According to PBEsol, Cs₂InGaSe₄ in I4̄2m (remark: without LO-TO splitting) has a highest Γ-point phonon frequency of 249 cm^-1.
According to HSE06@PBE, GaAlN₂ in P3m1 (+0.75% biaxial strain in the (11-20) plane) has a calculated minimum vertical band gap of 3.836 eV.
At the PBE level, SnGeSiS₆ in P2 shows a calculated electronic band gap of 0.76 eV.
At the GW (G0W0@PBE) level, tetragonal SiS₂ (+1.5% biaxial strain in the (001) plane) shows a calculated electronic band gap of 4.19 eV.
According to LDA, Y₂GeSiO₇ in Cm (remark: doubtful: it includes the strain energy of another functional's geometry) has a formation energy of -3.25 eV/atom.
According to r2SCAN, NbO₂ in I4₁/a (-2.4% uniaxial strain along [001], other dimensions held) has an average distance from each atom to its closest neighbor of 1.948 angstrom, a shortest O–neighbor distance in the first coordination shell of 1.922 angstrom and a maximum first-shell bond length around oxygen of 2.146 angstrom.
At the PBE+D3(BJ) level, CuSbCl4 in P2/m (remark: without LO-TO splitting) shows a highest Γ-point phonon frequency of 250 cm^-1.
According to PBEsol, MnSe in P6₃/mmc (+0.5% biaxial strain in the (10-10) plane) (remark: without LO-TO splitting) has a highest Γ-point phonon frequency of 194 cm^-1.